Computed values

Crystal	Space group	Theory	Result
cubic RhPdCuSb	F-43m, no. 216	r²SCAN	electrons per atom (filled shells, Rh 4d) 8.6; band centre from the Fermi level (filled shells, Rh 4d) -2.61 eV; electrons per atom (filled shells, Pd 4d) 9.4; band centre from the Fermi level (filled shells, Pd 4d) -3.70 eV; electrons per atom (filled shells, Cu 3d) 9.8; band centre from the Fermi level (filled shells, Cu 3d) -2.74 eV
monoclinic La4Bi2PSe	P2/m, no. 10	r²SCAN+rVV10	electrons per atom (filled shells, La 5d) 2.0; electrons per atom (filled shells, La 4f) 0.2; band centre from the Fermi level (filled shells, La 4f) -1.89 eV; electrons per atom (filled shells, Bi 6s) 1.6; band centre from the Fermi level (filled shells, Bi 6s) -10.60 eV; electrons per atom (filled shells, Bi 6p) 3.6
orthorhombic Rb3OsO5	Cmcm, no. 63	r²SCAN	electrons per atom (filled shells, Rb 4p) 6.0; band centre from the valence band top (filled shells, Rb 4p) -11.16 eV; electrons per atom (filled shells, Os 5d) 4.9; band centre from the valence band top (filled shells, Os 5d) -6.75 eV; electrons per atom (filled shells, O 2p) 4.9; band centre from the valence band top (filled shells, O 2p) -3.86 eV
trigonal Cs2LiCrI6	P-3m1, no. 164	r²SCAN+U+rVV10	electrons per atom (filled shells, Cs 5p) 6.0; band centre from the valence band top (filled shells, Cs 5p) -7.63 eV; electrons per atom (filled shells, Cr 3d) 4.7; band centre from the valence band top (filled shells, Cr 3d) -2.39 eV; electrons per atom (filled shells, I 5p) 5.5; band centre from the valence band top (filled shells, I 5p) -1.58 eV
CuAgAu4	Cmmm	r²SCAN	electrons per atom (filled shells, Cu 3d) 9.8; band centre from the Fermi level (filled shells, Cu 3d) -2.33 eV; electrons per atom (filled shells, Ag 4d) 9.8; band centre from the Fermi level (filled shells, Ag 4d) -4.76 eV; electrons per atom (filled shells, Au 5d) 9.8; band centre from the Fermi level (filled shells, Au 5d) -4.36 eV
trigonal Zr2Ni4AlSb	P-3m1, no. 164	r²SCAN	electrons per atom (filled shells, Zr 4d) 3.1; band centre from the Fermi level (filled shells, Zr 4d) -2.50 eV; electrons per atom (filled shells, Ni 3d) 8.9; band centre from the Fermi level (filled shells, Ni 3d) -2.13 eV; electrons per atom (filled shells, Al 3p) 2.5; band centre from the Fermi level (filled shells, Al 3p) -2.96 eV
tetragonal V3Mn2Ru	P4/mmm, no. 123	r²SCAN	electrons per atom (filled shells, V 3d) 3.9; band centre from the Fermi level (filled shells, V 3d) -2.26 eV; electrons per atom (filled shells, Mn 3d) 5.8; band centre from the Fermi level (filled shells, Mn 3d) -2.69 eV; electrons per atom (filled shells, Ru 4d) 7.3; band centre from the Fermi level (filled shells, Ru 4d) -3.43 eV
monoclinic Ag2Au5	C2/c, no. 15	r²SCAN	electrons per atom (filled shells, Ag 4d) 9.9; band centre from the Fermi level (filled shells, Ag 4d) -4.58 eV; electrons per atom (filled shells, Au 5d) 9.8; band centre from the Fermi level (filled shells, Au 5d) -4.25 eV
tetragonal La4ZrAs5	I4, no. 79	r²SCAN+rVV10	electrons per atom (filled shells, La 5d) 2.0; electrons per atom (filled shells, La 4f) 0.2; band centre from the Fermi level (filled shells, La 4f) -1.94 eV; electrons per atom (filled shells, Zr 4d) 2.7; band centre from the Fermi level (filled shells, Zr 4d) -2.68 eV; electrons per atom (filled shells, As 4s) 1.5
monoclinic La3RhSn3	C2/m, no. 12	r²SCAN	electrons per atom (filled shells, La 5d) 2.1; band centre from the Fermi level (filled shells, La 5d) -1.84 eV; electrons per atom (filled shells, La 4f) 0.1; band centre from the Fermi level (filled shells, La 4f) -1.43 eV; electrons per atom (filled shells, Rh 4d) 8.4; band centre from the Fermi level (filled shells, Rh 4d) -2.12 eV
rhombohedral LiAg2LaCl6	R3, no. 146	r²SCAN+rVV10	electrons per atom (filled shells, Ag 4d) 9.9; band centre from the valence band top (filled shells, Ag 4d) -1.77 eV; electrons per atom (filled shells, La 5d) 1.5; electrons per atom (filled shells, La 4f) 0.2; band centre from the valence band top (filled shells, La 4f) -2.09 eV; electrons per atom (filled shells, Cl 3p) 5.5
La2Ag4Zn3In	P-4m2	r²SCAN	electrons per atom (filled shells, La 5d) 2.3; band centre from the Fermi level (filled shells, La 5d) -1.97 eV; electrons per atom (filled shells, La 4f) 0.2; band centre from the Fermi level (filled shells, La 4f) -1.48 eV; electrons per atom (filled shells, Ag 4d) 9.8; band centre from the Fermi level (filled shells, Ag 4d) -5.14 eV
cubic Gd3GaN	Pm-3m, no. 221	r²SCAN	electrons per atom (filled shells, Gd 5d) 1.9; band centre from the Fermi level (filled shells, Gd 5d) -2.26 eV; electrons per atom (filled shells, Gd 4f) 7.0; band centre from the Fermi level (filled shells, Gd 4f) -5.49 eV; electrons per atom (filled shells, Ga 4s) 1.2; band centre from the Fermi level (filled shells, Ga 4s) -6.10 eV
tetragonal TiGa2Al	I4/mmm, no. 139	r²SCAN	electrons per atom (filled shells, Al 3p) 1.9; band centre from the Fermi level (filled shells, Al 3p) -4.15 eV
monoclinic TlCmW2O8	C2/c, no. 15	r²SCAN	electrons per atom (filled shells, Tl 6s) 1.9; band centre from the valence band top (filled shells, Tl 6s) -2.41 eV; electrons per atom (filled shells, Tl 6p) 0.4; band centre from the valence band top (filled shells, Tl 6p) -3.24 eV; electrons per atom (filled shells, Cm 6d) 1.1; band centre from the valence band top (filled shells, Cm 6d) -3.36 eV
tetragonal NiIr3Ga4	I4/mmm, no. 139	r²SCAN	electrons per atom (filled shells, Ga 4p) 2.2; band centre from the Fermi level (filled shells, Ga 4p) -5.12 eV
orthorhombic C12H8Br2N4Ni	Pnnm, no. 58	r²SCAN+rVV10	electrons per atom (filled shells, H 1s) 0.7; band centre from the valence band top (filled shells, H 1s) -6.64 eV; electrons per atom (filled shells, Br 4p) 5.6; band centre from the valence band top (filled shells, Br 4p) -1.81 eV
orthorhombic VCoP	Pnma, no. 62	r²SCAN	electrons per atom (filled shells, V 3d) 4.1; band centre from the Fermi level (filled shells, V 3d) -2.27 eV; electrons per atom (filled shells, Co 3d) 7.9; band centre from the Fermi level (filled shells, Co 3d) -2.53 eV; electrons per atom (filled shells, P 3p) 3.8; band centre from the Fermi level (filled shells, P 3p) -5.65 eV
orthorhombic Zr2Rh5As	Pbam, no. 55	r²SCAN	electrons per atom (filled shells, Zr 4d) 2.8; band centre from the Fermi level (filled shells, Zr 4d) -3.48 eV; electrons per atom (filled shells, Rh 4d) 8.3; band centre from the Fermi level (filled shells, Rh 4d) -2.94 eV; electrons per atom (filled shells, As 4s) 1.5; band centre from the Fermi level (filled shells, As 4s) -12.74 eV
C35H27N3O2	C2	r²SCAN+rVV10	electrons per atom (filled shells, N 2p) 3.6; band centre from the valence band top (filled shells, N 2p) -2.88 eV
Na3Ca2TaO6	Fddd	r²SCAN	electrons per atom (filled shells, Ta 5d) 2.4; band centre from the valence band top (filled shells, Ta 5d) -2.85 eV; electrons per atom (filled shells, O 2p) 5.2; band centre from the valence band top (filled shells, O 2p) -1.38 eV
tetragonal LaBi2Cu2O4S2	I4/mmm, no. 139	r²SCAN+rVV10	electrons per atom (filled shells, Bi 6p) 1.4; band centre from the Fermi level (filled shells, Bi 6p) -4.42 eV; electrons per atom (filled shells, Cu 3d) 9.6; band centre from the Fermi level (filled shells, Cu 3d) -2.37 eV; electrons per atom (filled shells, O 2p) 4.9; band centre from the Fermi level (filled shells, O 2p) -3.16 eV
LiSrRu2O8	C2/m	r²SCAN	electrons per atom (filled shells, Ru 4d) 5.3; band centre from the Fermi level (filled shells, Ru 4d) -6.48 eV; electrons per atom (filled shells, O 2p) 4.8; band centre from the Fermi level (filled shells, O 2p) -4.15 eV
monoclinic C4H10CaN2O10	C2/c, no. 15	r²SCAN+rVV10	electrons per atom (filled shells, C 2p) 2.6; band centre from the valence band top (filled shells, C 2p) -4.71 eV; electrons per atom (filled shells, O 2p) 4.6; band centre from the valence band top (filled shells, O 2p) -3.26 eV; electrons per atom (filled shells, N 2p) 1.8; band centre from the valence band top (filled shells, N 2p) -7.73 eV